First-principles data

Q: What does DFT-PBEsol give for rhombohedral perovskite LaCuO3 (uniaxially strained by +2.4% along [11-20], zero transverse strain) (remark: without LO-TO splitting)?
A: The maximum zone-center phonon frequency (no LO-TO splitting) is 561 cm⁻¹.

Q: What does mTASK give for KBiTe2 in R3m?
A: The theoretical Eg is 2.0 eV.

Q: What does HISS give for InGa6P7 in I-4m2?
A: The theoretical Eg is 2.5 eV.

Task: estimate the PET-OMat-S (machine-learned potential) result for TaIr2Ga in P4/mmm.
Answer: formation enthalpy -0.6 eV/atom

Q: What does PET-OMAD-S (machine-learned potential) give for Au2CdSiTe4 in I-42m?
A: The average volume per atom is 30 Å³ per atom.

Q: What does MACE-MPA-0 (machine-learned potential) give for Cd3SnSe4 in I-42m (uniaxially strained by +2% along [100], zero transverse strain)?
A: The frequency of the lowest Γ-point optical mode (negative values denote imaginary frequencies) is 32.61 cm⁻¹.

Task: estimate the PET-OMat-S (machine-learned potential) result for BeCN2 in I-4m2.
Answer: elastic stiffness constant C44 11.53 GPa and Poisson's ratio (Hill) 0.356

Task: estimate the revM06 result for SrLaPSe in R3m.
Answer: theoretical minimum direct band gap 3.268 eV

Task: estimate the TASK result for PdO2F2 in P-1.
Answer: directional harmonic mean hole mass ⟨1/mh*⟩⁻¹ 3.942 mₑ

Task: estimate the DFT-PBEsol result for LaB2C2 in P4/mbm.
Answer: N(E) within ~0.2 eV of EF 0.198 states/eV per atom

Task: estimate the PET-OMAD-S (machine-learned potential) result for SnPb in P4/mmm.
Answer: G_VRH 9.20 GPa, VRH-averaged elastic modulus E 25.95 GPa, Γ-point frequency of the computational cell's topmost phonon branch 80.94 cm⁻¹, mixing energy relative to Pb and Sn in the Fm-3m structure 5.908 meV atom⁻¹, Poisson's ratio (Hill) 0.410 and polycrystalline longitudinal elastic wave velocity vl 2.508 km s⁻¹

Task: estimate the SCAN result for Nb2V3Fe in R-3m ((0001) biaxial strain, ε∥ = +3%, ε⊥ = 0).
Answer: N(E) within ~0.2 eV of EF 0.862 states/eV per atom

Q: What does DFT-HSE06 give for Mn3V2O8 in P-1?
A: The theoretical Eg is 2.5 eV.

Q: What does DFT-PBEsol give for Al2BP3 in I-4m2 (+6.75% shear deformation between [001] and [110]) (remark: without LO-TO splitting)?
A: The maximum zone-center phonon frequency (no LO-TO splitting) is 647 cm⁻¹.

Task: estimate the DFT-r2SCAN result for Zn4Hf3SnO12 in P-1.
Answer: conduction-band effective mass 0.32 mₑ

Task: estimate the rVV10 result for Ir4SeS3F4 in R3m.
Answer: theoretical Eg 1.0 eV

Task: estimate the r²SCAN+SOC result for Mg2Pb3S5 in R-3m.
Answer: theoretical minimum direct band gap 0.814 eV

Q: What does rev-vdW-DF2 give for PbGe2Te3 in Cm?
A: The directional harmonic mean hole mass ⟨1/mh*⟩⁻¹ is 0.196 mₑ, the G_VRH is 17.77 GPa, the VRH-averaged elastic modulus E is 44.71 GPa, the Poisson's ratio (Hill) is 0.258 and the polycrystalline longitudinal elastic wave velocity vl is 2.922 km s⁻¹.

Q: What does DFT-r2SCAN give for NbNiSi in Imma?
A: The formation enthalpy is -0.7 eV/atom.

Task: estimate the DFT-HSE06 result for Li2GeSe3 in Cc.
Answer: theoretical minimum direct band gap 2.682 eV

Task: estimate the DFT-r2SCAN result for Y2In2GaN5 in R-3m (biaxial ε∥ = -2.25%, (10-10) plane).
Answer: average volume per atom 12 Å³ per atom

Q: What does DFT-HSE06 give for LiYRhAs in F-43m?
A: The theoretical minimum direct band gap is 0.848 eV.

Task: estimate the DFT-PBEsol result for In2Te5 in I4/m (-4.5% biaxial strain in the (001) plane, other dimensions held).
Answer: frequency of the lowest Γ-point optical mode (negative values denote imaginary frequencies) 34.29 cm⁻¹

Q: What does DFT-r2SCAN give for CaMgPO4F in C2/c?
A: The formation enthalpy is -3.2 eV/atom.

Q: What does r²SCAN+D3(BJ) give for RbNaCdO2 in C2/m?
A: The conduction-band effective mass is 0.32 mₑ.

Q: What does DFT (LDA) give for InGa3P3Sb in R3m ((0001) biaxial strain, ε∥ = +1%, ε⊥ = 0)?
A: The elastic strain energy is 2.469 meV atom⁻¹ and the average of the two in-plane principal stresses (tension taken as positive) is 1.679 GPa.

Q: What does DFT-PBEsol give for BaSrCa3O5 in Cm?
A: The polycrystalline shear wave velocity is 3.580 km s⁻¹ and the elastic Debye temperature θD is 473.5 K.

Task: estimate the DFT-PBEsol result for TaNiCu4 in F-43m.
Answer: bulk elastic modulus 202 GPa

Task: estimate the revTPSS result for TaFeNiAl in F-43m (on the lattice of TaFeIrAl).
Answer: net magnetization 0.5 μ_B/atom

Q: What does DFT-r2SCAN give for SrCF in C2/m?
A: The frequency of the lowest Γ-point optical mode (negative values denote imaginary frequencies) is 79.78 cm⁻¹, the average electronic part of the relative permittivity is 2.712 and the zero-frequency electronic refractive index (directional average) is 1.647.

Task: estimate the HISS+SOC result for ordered Si0.5Ge0.125Sn0.375 in Amm2.
Answer: conduction-band effective mass 0.11 mₑ

Q: What does HSE03 give for Ba2Sc2AsP in Imma?
A: The N(E) within ~0.4 eV of EF is 0.722 states/eV per atom.